Relaxed structures from a DFT study of an O vacancy near the interface of Al2SiO5 on GaN(0001)

They can include metastable forms and reference structures, such as a clean host or a free molecule. Learned potentials proposed many of the starting structures, and made any amorphous part.

A reaction's end (Al30Ga75H6N75O75Si15), relaxed in r2SCAN:
276
Lattice="11.4785 0 0 -0.4415 11.47 0 0.5053 -0.5656 23.5528" pbc="T T T"
N 3.588 0.914 0.047
N 0.475 1.672 0.041
N 7.211 8.597 0.036
N 0.982 10.139 0.036
N 2.725 3.974 0.06
N 8.071 5.562 0.091
N 10.271 7.857 0.063
N 9.368 10.876 0.067
Ga 8.449 0.735 0.493
Ga 5.376 1.496 0.515
Ga 10.691 3.005 0.634
Ga 7.581 3.74 0.565
Ga 4.511 4.52 0.591
Ga 1.436 5.281 0.609
Ga 9.872 6.006 0.612
Ga 6.679 6.826 0.628
Ga 3.632 7.535 0.561
Ga 5.834 9.836 0.561
Ga 2.806 10.56 0.591
Ga 2.255 2.213 0.655
Ga 0.577 8.34 0.663
Ga 8.91 9.089 0.712
Ga -0.341 11.396 0.704
N 8.468 0.691 2.477
N 5.396 1.445 2.494
N 7.604 3.743 2.53
N 3.612 7.562 2.54
N 5.839 9.881 2.526
N 2.292 2.199 2.597
N 10.691 2.982 2.583
N 4.514 4.502 2.562
N 1.43 5.296 2.568
N 9.826 6.043 2.568
N 6.718 6.811 2.585
N 0.558 8.335 2.589
N 8.938 9.103 2.629
N 2.753 10.617 2.553
N -0.349 11.382 2.624
Ga 6.714 0.188 3.171
Ga 3.638 0.93 3.19
Ga 0.533 1.706 3.238
Ga 8.915 2.469 3.174
Ga 5.836 3.23 3.167
Ga 2.751 3.997 3.19
Ga 11.146 4.769 3.206
Ga 8.046 5.529 3.184
Ga 4.945 6.288 3.181
Ga 1.878 7.059 3.232
Ga 10.267 7.82 3.228
Ga 7.149 8.595 3.205
Ga 4.074 9.345 3.182
Ga 0.999 10.12 3.233
Ga 9.348 10.901 3.218
N 6.721 0.183 5.133
N 8.926 2.465 5.132
N 5.835 3.233 5.128
N 8.049 5.528 5.143
N 4.946 6.294 5.138
N 4.07 9.353 5.144
N 3.629 0.933 5.153
N 0.539 1.697 5.189
N 2.743 3.991 5.152
N 11.145 4.762 5.155
N 1.867 7.064 5.178
N 10.267 7.832 5.175
N 7.156 8.596 5.157
N 0.987 10.124 5.181
N 9.364 10.892 5.166
Ga 11.573 -0.086 5.826
Ga 8.484 0.692 5.793
Ga 5.391 1.456 5.776
Ga 2.311 2.211 5.808
Ga 10.689 2.979 5.784
Ga 7.6 3.739 5.766
Ga 4.51 4.511 5.772
Ga 1.432 5.272 5.793
Ga 9.819 6.039 5.775
Ga 6.709 6.802 5.77
Ga 3.642 7.57 5.797
Ga 0.554 8.345 5.825
Ga 8.924 9.103 5.794
Ga 5.829 9.869 5.79
Ga 2.754 10.622 5.818
N 8.497 0.689 7.744
N 5.381 1.464 7.726
N 10.697 2.979 7.737
N 7.601 3.735 7.721
N 4.503 4.513 7.726
N 1.436 5.277 7.742
N 9.832 6.04 7.719
N 6.705 6.799 7.721
N 3.644 7.565 7.743
N 8.93 9.096 7.748
N 5.826 9.871 7.744
N 11.566 -0.094 7.793
N 2.305 2.205 7.78
N 0.568 8.36 7.779
N 2.747 10.617 7.784
Ga 6.716 0.199 8.344
Ga 8.052 5.536 8.309
Ga 3.641 0.924 8.409
Ga 0.523 1.698 8.393
Ga 8.936 2.476 8.374
Ga 5.822 3.25 8.362
Ga 2.753 4.006 8.392
Ga 11.152 4.761 8.358
Ga 4.944 6.283 8.401
Ga 1.889 7.059 8.39
Ga 10.274 7.826 8.364
Ga 7.155 8.582 8.362
Ga 4.069 9.329 8.426
Ga 9.348 10.869 8.426
Ga 0.99 10.14 8.471
N 8.074 5.55 10.237
N 6.711 0.229 10.269
N 8.948 2.492 10.337
N 5.814 3.267 10.311
N 11.167 4.757 10.31
N 1.897 7.056 10.324
N 10.307 7.815 10.302
N 7.144 8.57 10.302
N 3.639 0.916 10.382
N 0.503 1.694 10.359
N 2.742 4.007 10.363
N 4.939 6.261 10.361
N 4.07 9.3 10.379
N 9.309 10.859 10.407
N 0.979 10.172 10.489
Ga 5.404 1.468 10.94
Ga 2.288 2.206 10.885
Ga 7.597 3.796 10.854
Ga 9.831 6.042 10.855
Ga 6.718 6.781 10.892
Ga 0.582 8.323 10.945
Ga 5.845 9.885 10.896
Ga 11.486 -0.063 11.05
Ga 8.438 0.716 10.965
Ga 10.698 3.008 10.977
Ga 4.501 4.509 11.046
Ga 1.433 5.302 10.96
Ga 8.909 9.019 11.009
Ga 3.641 7.525 11.114
Ga 2.816 10.593 11.115
H 9.02 8.658 12.488
O 6.016 10.346 12.606
O 2.235 2.095 12.748
O 7.571 3.836 12.704
O 9.794 5.681 12.704
O 6.841 6.415 12.681
O 8.348 1.089 12.836
O 5.457 1.82 12.802
O 0.964 8.182 12.756
O 11.088 0.376 12.905
O 11.1 3.161 12.885
O 4.163 4.164 12.918
O 1.188 5.456 12.863
O 3.573 7.081 12.894
O 3.311 10.441 12.881
Al 7.112 2.266 13.417
Al 0.616 1.782 13.513
Al 11.141 4.836 13.489
Al 8.191 5.436 13.507
Al 3.867 2.245 13.604
Al 2.155 6.661 13.79
Al 9.507 0.186 13.886
O 8.141 10.096 14.018
Si 6.453 10.085 14.096
Si 0.555 8.828 14.183
Al 6.353 7.052 14.287
Si 4.282 4.769 14.45
O 1.335 10.214 14.437
Si 2.875 10.801 14.375
O 10.496 8.894 14.475
O 3.461 0.899 14.646
O 8.129 7.044 14.623
O 5.94 8.659 14.633
O 5.565 5.604 14.849
O 8.757 4.486 14.88
Al 8.839 8.641 14.857
O 7.116 2.416 15.089
O 4.093 3.256 15.142
O 2.951 5.516 15.099
O 1.16 7.548 15.082
O 6.477 -0.267 15.153
O 0.784 1.738 15.187
O 11.2 5.247 15.268
O 9.726 0.756 15.468
O 3.556 10.281 15.837
Si 9.767 4.76 16.032
Al 0.105 6.761 16.433
O 8.645 9.243 16.431
Al 5.619 -0.372 16.645
Al 1.067 0.842 16.573
Si 6.679 2.453 16.585
O 5.314 1.528 16.843
Al 3.644 2.406 16.756
O 10.101 3.374 16.863
O 0.762 10.593 16.871
Al 9.492 1.368 17.013
O 1.763 3.526 16.973
Al 2.781 5.047 16.96
O 9.706 6.121 16.956
O 6.606 3.906 17.233
O 2.693 0.992 17.3
O 1.48 6.2 17.415
O 11.165 8.157 17.401
Al 2.659 10.653 17.384
O 7.78 1.619 17.536
Al 11.71 3.254 17.712
O 3.925 6.64 17.656
O 6.727 6.815 17.718
O 6.531 10.124 17.748
O 4.006 3.897 17.757
Si 8.148 9.71 17.84
O 11.308 1.402 17.884
Si 0.394 9.436 17.965
O 9.367 -0.268 18.246
Al 8.444 6.751 18.219
O 2.031 9.072 18.186
O 4.213 10.81 18.205
Al 2.452 7.349 18.408
Si 5.339 6.922 18.511
Al 5.561 4.091 18.611
O 8.449 8.453 18.834
O 11.304 4.118 19.165
Al 5.442 10.084 19.221
O 11.248 10.203 19.205
Al 10.763 0.163 19.257
O 8.827 5.332 19.274
O 4.967 8.311 19.3
Al 7.514 1.715 19.395
O 9.136 2.56 19.488
O 5.393 5.619 19.542
O 6.175 2.81 19.647
Si 9.748 4.104 19.675
O 7.065 0.044 19.936
O 2.196 6.947 20.018
O 10.722 0.926 20.899
O 5.307 10.033 21.096
O 1.78 -0.38 21.285
O 1.527 2.572 21.284
O 10.138 3.83 21.299
O 2.228 4.744 21.319
O 9.351 7.283 21.315
O 7.959 9.791 21.332
O 7.661 1.869 21.355
O 6.221 7.392 21.392
O 0.202 8.674 21.441
O 2.899 8.965 21.378
Al 9.438 2.142 21.528
O 4.68 2.258 21.501
O 6.809 4.379 21.517
H 4.394 4.579 21.46
Al 5.619 5.672 21.516
O 0.343 6.103 21.473
Si 2.225 6.363 21.504
H 3.893 6.715 21.542
Al 4.601 8.441 21.538
Si 6.723 10.806 21.482
Si 6.244 2.846 21.559
Al 0.491 4.187 21.567
Al 0.907 1.02 21.729
Al 3.262 3.316 21.722
Al 7.84 8.074 21.69
Si 1.512 9.592 21.819
Si 10.838 7.353 21.868
H 4.082 0.408 22.578
H 8.516 4.985 22.623
H 9.881 10.237 22.6
N 7.167 -0.349 23.261
N 9.467 1.941 23.427
N 2.319 6.538 23.361
N 6.335 2.689 23.462
N 11.695 4.179 23.505
N 5.457 5.726 23.526
N 4.611 8.725 23.489

A reaction's end (Al30Ga75H6N75O75Si15), relaxed in HSE06:
276
Lattice="11.4785 0 0 -0.4415 11.47 0 0.5053 -0.5656 23.5528" pbc="T T T"
N 3.591 0.93 0.042
N 4.942 6.301 0.003
N 10.298 7.828 0.025
N 0.991 10.118 0.041
N 0.475 1.66 0.061
N 2.705 3.948 0.124
N 8.078 5.556 0.079
N 7.218 8.609 0.062
N 9.377 10.864 0.068
Ga 8.467 0.727 0.505
Ga 5.386 1.517 0.504
Ga 10.704 3.014 0.643
Ga 7.588 3.737 0.558
Ga 4.508 4.518 0.599
Ga 1.445 5.306 0.629
Ga 9.883 6.008 0.6
Ga 6.694 6.82 0.628
Ga 3.659 7.565 0.617
Ga 0.602 8.303 0.621
Ga 5.855 9.858 0.586
Ga 2.803 10.568 0.608
Ga 2.242 2.187 0.708
Ga 8.949 9.063 0.695
Ga -0.335 11.373 0.708
N 8.476 0.69 2.484
N 5.4 1.454 2.486
N 7.607 3.743 2.524
N 5.851 9.891 2.542
N 2.295 2.192 2.629
N 10.699 2.983 2.591
N 4.517 4.505 2.567
N 1.438 5.301 2.587
N 9.831 6.04 2.565
N 6.726 6.81 2.585
N 3.631 7.575 2.577
N 0.569 8.327 2.57
N 8.953 9.096 2.62
N 2.759 10.623 2.564
N -0.343 11.377 2.628
Ga 6.721 0.199 3.177
Ga 3.648 0.93 3.206
Ga 8.921 2.471 3.174
Ga 5.841 3.235 3.171
Ga 2.754 4 3.2
Ga 11.151 4.772 3.21
Ga 8.055 5.529 3.183
Ga 4.957 6.29 3.193
Ga 1.885 7.066 3.24
Ga 10.282 7.816 3.221
Ga 7.165 8.595 3.201
Ga 4.086 9.357 3.2
Ga 1.002 10.11 3.23
Ga 9.354 10.892 3.218
Ga 0.53 1.698 3.252
N 6.725 0.189 5.136
N 8.93 2.467 5.131
N 5.838 3.234 5.129
N 8.053 5.529 5.142
N 4.953 6.294 5.145
N 3.636 0.934 5.163
N 0.54 1.696 5.197
N 2.748 3.992 5.159
N 11.149 4.763 5.159
N 1.873 7.067 5.184
N 10.273 7.832 5.171
N 7.162 8.598 5.155
N 4.077 9.359 5.157
N 0.991 10.122 5.18
N 9.368 10.891 5.165
Ga 11.576 -0.089 5.827
Ga 8.489 0.693 5.792
Ga 5.396 1.459 5.783
Ga 2.313 2.212 5.812
Ga 10.692 2.981 5.786
Ga 7.604 3.74 5.766
Ga 4.514 4.512 5.777
Ga 1.436 5.275 5.796
Ga 9.823 6.041 5.774
Ga 6.716 6.804 5.77
Ga 3.647 7.572 5.8
Ga 0.558 8.345 5.827
Ga 8.93 9.101 5.792
Ga 5.837 9.872 5.792
Ga 2.755 10.623 5.824
N 8.498 0.692 7.742
N 5.383 1.465 7.73
N 10.698 2.981 7.737
N 7.603 3.736 7.72
N 4.504 4.514 7.728
N 1.437 5.278 7.743
N 9.833 6.042 7.718
N 6.707 6.802 7.721
N 3.645 7.567 7.745
N 8.932 9.097 7.747
N 5.829 9.873 7.744
N 11.567 -0.093 7.793
N 2.306 2.207 7.782
N 0.568 8.361 7.78
N 2.746 10.619 7.788
Ga 6.718 0.2 8.346
Ga 8.054 5.537 8.306
Ga 3.641 0.926 8.41
Ga 0.523 1.7 8.391
Ga 8.937 2.478 8.373
Ga 5.824 3.252 8.363
Ga 2.753 4.008 8.392
Ga 11.153 4.763 8.356
Ga 4.946 6.284 8.4
Ga 1.889 7.061 8.39
Ga 10.275 7.827 8.362
Ga 7.156 8.584 8.36
Ga 4.071 9.331 8.425
Ga 9.349 10.872 8.422
Ga 0.988 10.139 8.473
N 8.074 5.55 10.232
N 6.709 0.231 10.269
N 8.948 2.496 10.334
N 5.814 3.27 10.309
N 11.166 4.758 10.307
N 1.892 7.057 10.324
N 10.307 7.816 10.3
N 7.141 8.572 10.3
N 3.637 0.919 10.381
N 0.501 1.696 10.356
N 2.738 4.008 10.361
N 4.938 6.261 10.359
N 4.069 9.3 10.376
N 9.305 10.864 10.401
N 0.973 10.172 10.488
Ga 5.402 1.472 10.937
Ga 2.285 2.208 10.886
Ga 7.597 3.798 10.852
Ga 9.83 6.043 10.85
Ga 6.718 6.78 10.883
Ga 5.842 9.888 10.895
Ga 11.481 -0.058 11.046
Ga 8.436 0.722 10.963
Ga 10.699 3.011 10.976
Ga 4.497 4.51 11.044
Ga 1.43 5.303 10.962
Ga 0.58 8.324 10.951
Ga 8.909 9.023 10.997
Ga 3.636 7.524 11.11
Ga 2.812 10.593 11.105
H 9.025 8.663 12.483
O 5.993 10.346 12.608
O 2.224 2.101 12.746
O 7.57 3.838 12.7
O 9.792 5.681 12.696
O 6.847 6.413 12.67
O 8.333 1.096 12.833
O 5.448 1.833 12.794
O 0.951 8.174 12.767
O 11.072 0.387 12.897
O 11.1 3.166 12.883
O 4.149 4.167 12.916
O 1.176 5.457 12.863
O 3.553 7.074 12.886
O 3.277 10.422 12.873
Al 7.101 2.276 13.417
Al 0.607 1.783 13.511
Al 11.131 4.838 13.493
Al 8.194 5.438 13.5
Al 3.858 2.249 13.602
Al 2.139 6.665 13.787
Al 9.491 0.197 13.885
O 8.133 10.101 13.999
Si 6.449 10.082 14.091
Si 0.54 8.817 14.194
Al 6.351 7.045 14.27
Si 4.265 4.771 14.446
O 1.316 10.207 14.44
Si 2.856 10.794 14.363
O 10.483 8.884 14.476
O 3.454 0.89 14.62
O 8.122 7.038 14.614
O 5.95 8.651 14.617
O 5.549 5.607 14.831
Al 8.823 8.64 14.844
O 8.776 4.486 14.863
O 7.077 2.427 15.088
O 4.072 3.26 15.136
O 2.945 5.525 15.105
O 1.146 7.541 15.093
O 6.473 -0.282 15.159
O 0.77 1.704 15.185
O 11.205 5.248 15.275
O 9.701 0.761 15.466
O 3.54 10.274 15.819
Si 9.772 4.753 16.028
O 8.609 9.254 16.407
Al 0.11 6.748 16.459
Al 5.594 -0.361 16.632
Al 1.054 0.784 16.552
Si 6.642 2.451 16.584
O 5.28 1.528 16.841
Al 3.587 2.42 16.752
O 10.11 3.352 16.823
O 1.791 3.505 16.934
O 0.779 10.542 16.883
Al 9.472 1.377 17.012
Al 2.782 5.057 16.967
O 9.699 6.098 16.965
O 6.569 3.898 17.237
O 2.678 0.964 17.271
O 11.156 8.137 17.425
Al 2.648 10.617 17.371
O 7.751 1.623 17.526
O 1.474 6.186 17.466
Al 0.246 3.212 17.652
O 3.907 6.638 17.686
O 3.989 3.899 17.767
O 6.715 6.732 17.818
Si 8.146 9.703 17.829
O 6.537 10.138 17.778
O 11.312 1.37 17.855
Si 0.392 9.408 17.995
O 9.358 -0.276 18.231
O 2.017 9.034 18.241
O 4.209 10.776 18.177
Al 8.452 6.712 18.262
Al 2.441 7.308 18.509
Al 5.537 4.112 18.617
Si 5.308 6.909 18.555
O 8.449 8.437 18.801
O 11.338 4.06 19.107
Al 10.742 0.163 19.242
Al 5.437 10.076 19.21
O 11.235 10.207 19.205
O 8.868 5.287 19.29
O 4.973 8.318 19.304
Al 7.544 1.769 19.39
O 9.186 2.522 19.405
O 5.288 5.609 19.606
O 6.211 2.868 19.663
Si 9.808 4.061 19.656
O 7.082 0.131 19.984
H 3.828 1.103 19.966
H 3.317 0.586 20.122
O 2.339 6.881 20.141
O 10.695 0.89 20.904
O 5.316 10.086 21.08
O 1.709 -0.417 21.328
O 7.685 2.037 21.347
O 1.44 2.579 21.325
O 10.159 3.744 21.273
O 11.518 5.945 21.297
O 9.324 7.39 21.316
O 7.97 9.847 21.336
O 4.638 2.713 21.448
O 2.355 4.757 21.401
O 6.223 7.516 21.415
O 0.262 8.58 21.418
O 2.942 9.024 21.389
Si 6.267 3 21.529
O 6.683 4.553 21.529
Si 2.902 6.325 21.547
Si 6.731 10.842 21.482
Al 9.457 2.123 21.551
Al 0.481 4.279 21.583
Al 5.548 5.878 21.56
Al 4.624 8.517 21.587
Al 7.85 8.147 21.726
Al 0.846 0.994 21.755
Al 3.055 3.215 21.83
Si 10.835 7.275 21.8
Si 1.506 9.545 21.824
H 4.042 0.363 22.576
H 8.533 5.001 22.613
H 9.888 10.229 22.604
N 7.177 -0.319 23.259
N 9.479 1.93 23.445
N 6.331 2.714 23.432
N 2.41 6.525 23.381
N 11.713 4.188 23.522
N 4.631 8.759 23.524

A reaction's end (Al30Ga75H6N75O75Si15), relaxed in HSE06:
276
Lattice="11.4785 0 0 -0.4415 11.47 0 0.5053 -0.5656 23.5528" pbc="T T T"
N 3.583 0.915 0.057
N 0.47 1.669 0.051
N 2.719 3.973 0.077
N 8.065 5.558 0.101
N 10.266 7.855 0.076
N 7.205 8.593 0.054
N 0.976 10.138 0.051
N 9.361 10.873 0.078
Ga 8.444 0.733 0.496
Ga 5.371 1.494 0.519
Ga 10.684 3.001 0.639
Ga 7.577 3.736 0.568
Ga 4.508 4.517 0.595
Ga 1.432 5.282 0.618
Ga 9.864 6.005 0.623
Ga 6.674 6.821 0.641
Ga 3.627 7.534 0.564
Ga 5.829 9.835 0.569
Ga 2.8 10.561 0.6
Ga 2.249 2.211 0.665
Ga 0.572 8.338 0.671
Ga 8.905 9.088 0.723
Ga -0.349 11.394 0.712
N 8.462 0.69 2.481
N 5.392 1.443 2.499
N 7.599 3.74 2.534
N 3.607 7.561 2.544
N 5.834 9.88 2.532
N 2.287 2.197 2.605
N 10.685 2.98 2.588
N 4.51 4.5 2.567
N 1.425 5.295 2.576
N 9.82 6.041 2.577
N 6.713 6.808 2.595
N 0.552 8.333 2.597
N 8.932 9.101 2.638
N 2.748 10.616 2.561
N -0.355 11.381 2.631
Ga 6.709 0.186 3.175
Ga 3.634 0.929 3.194
Ga 0.527 1.704 3.242
Ga 8.909 2.467 3.178
Ga 5.832 3.228 3.17
Ga 2.747 3.996 3.193
Ga 11.141 4.766 3.209
Ga 8.041 5.525 3.189
Ga 4.938 6.286 3.184
Ga 1.873 7.058 3.237
Ga 10.261 7.819 3.233
Ga 7.144 8.593 3.21
Ga 4.069 9.343 3.185
Ga 0.993 10.119 3.237
Ga 9.342 10.9 3.223
N 6.716 0.181 5.136
N 8.921 2.463 5.135
N 5.83 3.231 5.13
N 8.043 5.526 5.146
N 4.941 6.292 5.14
N 4.066 9.352 5.147
N 3.625 0.932 5.156
N 0.534 1.696 5.191
N 2.739 3.99 5.154
N 11.14 4.76 5.157
N 1.863 7.063 5.18
N 10.261 7.831 5.179
N 7.15 8.595 5.161
N 0.982 10.122 5.184
N 9.359 10.891 5.169
Ga 11.568 -0.087 5.826
Ga 8.478 0.69 5.794
Ga 5.387 1.455 5.777
Ga 2.306 2.21 5.808
Ga 10.684 2.978 5.784
Ga 7.595 3.736 5.767
Ga 4.506 4.509 5.772
Ga 1.428 5.27 5.793
Ga 9.814 6.037 5.775
Ga 6.704 6.8 5.77
Ga 3.637 7.568 5.798
Ga 0.55 8.343 5.824
Ga 8.919 9.101 5.794
Ga 5.824 9.867 5.791
Ga 2.749 10.621 5.818
N 8.491 0.688 7.744
N 5.378 1.462 7.726
N 10.692 2.977 7.736
N 7.597 3.733 7.721
N 4.499 4.511 7.726
N 1.431 5.274 7.74
N 9.827 6.038 7.718
N 6.7 6.798 7.72
N 3.64 7.564 7.743
N 8.925 9.095 7.748
N 5.82 9.87 7.745
N 11.562 -0.094 7.792
N 2.301 2.204 7.779
N 0.563 8.358 7.777
N 2.743 10.616 7.784
Ga 6.711 0.197 8.345
Ga 8.047 5.533 8.305
Ga 3.637 0.924 8.407
Ga 0.519 1.698 8.389
Ga 8.932 2.474 8.372
Ga 5.818 3.248 8.361
Ga 2.748 4.005 8.388
Ga 11.148 4.76 8.353
Ga 4.94 6.281 8.398
Ga 1.884 7.058 8.384
Ga 10.269 7.825 8.358
Ga 7.149 8.581 8.359
Ga 4.064 9.328 8.425
Ga 9.344 10.869 8.421
Ga 0.985 10.139 8.466
N 8.07 5.546 10.232
N 6.706 0.227 10.269
N 8.946 2.492 10.334
N 5.811 3.265 10.309
N 11.164 4.755 10.303
N 1.891 7.054 10.316
N 10.303 7.812 10.295
N 7.138 8.568 10.298
N 3.637 0.917 10.377
N 0.501 1.694 10.354
N 2.736 4.005 10.358
N 4.936 6.257 10.357
N 4.065 9.298 10.377
N 9.305 10.86 10.401
N 0.973 10.172 10.481
Ga 9.828 6.039 10.846
Ga 5.401 1.468 10.938
Ga 2.285 2.205 10.882
Ga 7.595 3.793 10.854
Ga 6.716 6.777 10.885
Ga 0.577 8.323 10.937
Ga 5.84 9.883 10.894
Ga 11.481 -0.061 11.041
Ga 8.435 0.717 10.959
Ga 10.698 3.007 10.972
Ga 4.495 4.506 11.039
Ga 1.427 5.301 10.953
Ga 8.906 9.019 10.994
Ga 3.633 7.52 11.104
Ga 2.81 10.594 11.106
H 9.023 8.66 12.48
O 6.009 10.333 12.607
O 2.232 2.092 12.744
O 7.571 3.83 12.703
O 9.793 5.673 12.691
O 6.851 6.41 12.672
O 0.956 8.185 12.745
O 8.341 1.088 12.83
O 5.455 1.823 12.8
O 11.082 0.381 12.896
O 11.105 3.161 12.877
O 4.157 4.158 12.914
O 1.179 5.454 12.854
O 3.559 7.071 12.881
O 3.293 10.461 12.875
Al 7.111 2.266 13.421
Al 0.614 1.781 13.509
Al 11.136 4.834 13.484
Al 8.197 5.432 13.499
Al 3.863 2.242 13.6
Al 2.153 6.646 13.782
Al 9.502 0.19 13.878
O 8.146 10.094 14.003
Si 6.461 10.075 14.09
Si 0.556 8.815 14.175
Al 6.363 7.043 14.275
Si 4.282 4.763 14.442
O 1.34 10.194 14.444
Si 2.869 10.803 14.372
O 10.5 8.877 14.47
O 3.452 0.901 14.647
O 8.135 7.038 14.611
O 5.957 8.648 14.622
O 5.563 5.602 14.829
Al 8.841 8.636 14.844
O 8.773 4.488 14.87
O 7.123 2.409 15.095
O 4.1 3.252 15.135
O 2.954 5.505 15.095
O 1.161 7.533 15.066
O 6.489 -0.286 15.156
O 0.779 1.72 15.181
O 11.204 5.249 15.261
O 9.717 0.755 15.458
O 3.562 10.287 15.828
Si 9.777 4.761 16.026
Al 0.116 6.758 16.426
O 8.634 9.243 16.414
Al 5.627 -0.385 16.641
Al 1.089 0.851 16.575
Si 6.69 2.442 16.591
Al 3.668 2.395 16.744
O 5.33 1.514 16.84
O 10.104 3.376 16.856
O 0.79 10.602 16.879
Al 9.495 1.343 17.01
O 1.756 3.519 16.967
Al 2.777 5.03 16.955
O 9.715 6.117 16.953
O 6.599 3.888 17.244
O 2.712 0.995 17.3
O 1.489 6.196 17.411
O 11.185 8.163 17.381
Al 2.671 10.65 17.376
O 7.792 1.618 17.549
Al 11.703 3.249 17.7
O 3.93 6.627 17.671
O 6.732 6.793 17.748
O 4.004 3.883 17.75
Si 8.158 9.699 17.829
O 6.543 10.117 17.759
O 11.308 1.396 17.875
Si 0.414 9.435 17.957
O 9.381 -0.28 18.235
Al 8.453 6.738 18.222
O 2.043 9.062 18.18
O 4.225 10.794 18.196
Al 2.457 7.337 18.415
Si 5.34 6.906 18.528
Al 5.552 4.079 18.617
O 8.471 8.443 18.813
O 11.307 4.101 19.156
Al 5.449 10.069 19.221
O 11.263 10.201 19.195
Al 10.773 0.157 19.25
O 8.849 5.327 19.278
O 4.974 8.3 19.305
Al 7.513 1.715 19.41
O 9.136 2.558 19.508
O 5.382 5.603 19.555
O 6.17 2.805 19.659
Si 9.763 4.096 19.676
O 7.069 0.04 19.953
O 2.195 6.941 20.026
O 10.728 0.921 20.893
O 5.302 10.026 21.094
O 1.774 -0.386 21.304
O 1.527 2.573 21.31
O 10.154 3.824 21.299
O 2.219 4.744 21.337
O 9.348 7.287 21.335
O 7.944 9.775 21.344
O 7.657 1.875 21.362
O 6.214 7.387 21.408
O 2.889 8.952 21.399
Al 9.438 2.14 21.523
O 4.674 2.269 21.511
O 6.799 4.378 21.53
H 4.381 4.587 21.485
Al 5.612 5.67 21.534
O 0.345 6.109 21.49
Si 2.208 6.364 21.515
O 0.196 8.675 21.46
Si 6.716 10.793 21.488
Si 6.238 2.848 21.566
Al 0.493 4.181 21.597
H 3.889 6.715 21.558
Al 4.595 8.439 21.553
Al 0.904 1.018 21.739
Al 3.256 3.318 21.743
Al 7.832 8.064 21.714
Si 1.507 9.588 21.836
Si 10.834 7.355 21.885
H 4.074 0.412 22.591
H 8.506 4.982 22.636
H 9.876 10.231 22.614
N 7.161 -0.354 23.264
N 9.464 1.937 23.427
N 2.313 6.537 23.371
N 6.331 2.685 23.47
N 11.689 4.179 23.523
N 5.453 5.725 23.542
N 4.606 8.728 23.5
